## Mn substituting for Si at the Σ5 (210)[001] symmetric tilt grain boundary in fluorite NiSi2, substituting for Si 2.0 Å from the boundary plane, one solute atom per 1.30 nm²
DFT (r2SCAN) results
remark: not checked against measurements
segregation energy relative to a substitutional site in bulk NiSi₂ (negative = favorable segregation): 0.16 eV